{"compound": "B replacing one Si atom near the interface of the SiO₂/Si(001) stack after H addition", "system": "7.8 Å into the Si from interface 1", "method": "TASK", "remark": "one site in one model; one charge is only metastable; the passivant doesn't stay bonded at the defect; the same calculation in HSE06 missed its lab check", "transition level above valence band of Si (-1/-2) [eV]": 1.45}
{"compound": "O vacancy with 2 H atoms added near the interface between Si₄O₅N₂ and Si(001)", "system": "0.3 Å into the amorphous Si4O5N2 from interface 1", "method": "HISS", "remark": "one site in one model; one charge is only metastable; its depth differs with its charge; the same calculation in HSE06 missed its lab check", "transition level above valence band of Si (+1/0) [eV]": -0.78}
{"compound": "interstitial H near the interface of HfO2 on Si(001)", "system": "0.7 Å into the amorphous HfO2 from interface 1, the upper (001) face of Si against HfO2, bonded to 1 O at charge +1, bonded to 1 Hf + 1 Si at charge -1", "method": "TASK", "remark": "one site in one model; one charge is only metastable; its rebonding leaves an atom further out short of a bond; the same calculation in HSE06 missed its lab check", "transition level above valence band of Si (0/-1) [eV]": -0.11}
{"compound": "a Si dangling bond (backed by two N and one O) with P in place of the Si near the interface of Si2N2O on Si(001)", "system": "3.4 Å into the amorphous Si2N2O from interface 2", "method": "r2SCAN", "remark": "one site in one model; one charge is only metastable; the same calculation in HSE06 missed its lab check", "transition level above valence band of Si (+1/0) [eV]": -0.76, "transition level above valence band of Si (0/-1) [eV]": 2.02}
{"compound": "V_Si near the HfSiO₄/Si(001) interface", "system": "3.1 Å into the Si from interface 1, the upper (001) face of Si against HfSiO4", "method": "TASK", "remark": "one site in one model; one charge is only metastable; includes a wider rearrangement of the stack; the defect moves or rebonds away from this site; the same calculation in HSE06 missed its lab check", "transition level above valence band of Si (0/-1) [eV]": 1.23}
{"compound": "Si vacancy with added 4 H near the interface of Si₃N₄ on Si(001)", "system": "3.8 Å into the Si from interface 1", "method": "HISS", "remark": "one site in one model; a metastable level in HSE06; the same calculation in HSE06 missed its lab check", "transition level above valence band of Si (+2/+1) [eV]": 0.07}
{"compound": "V_Si near the Al₂O₃/Si(001) interface", "system": "4.6 Å into the Si from interface 1, the upper (001) face of Si against Al2O3, at a site bonded to 4 Si", "method": "r2SCAN", "remark": "one site in one model; one charge is only metastable; a nearby site is lower; a lower state of another sort isn't counted; includes a wider rearrangement of the stack; not converged with the cell's size; the same calculation in HSE06 missed its lab check", "transition level above valence band of Si (+1/0) [eV]": -0.14}
{"compound": "O vacancy near the interface of ZrO₂ on SiO₂ on Si(001)", "system": "1.8 Å into the amorphous ZrO2 from interface 3, the second interface of SiO2 with ZrO2, at a site bonded to 3 Zr", "method": "r2SCAN", "remark": "one site in one model; the glass itself may hold the carrier; a lower structure may be missing; the same calculation in HSE06 missed its lab check", "transition level above valence band of Si (+2/+1) [eV]": 0.70}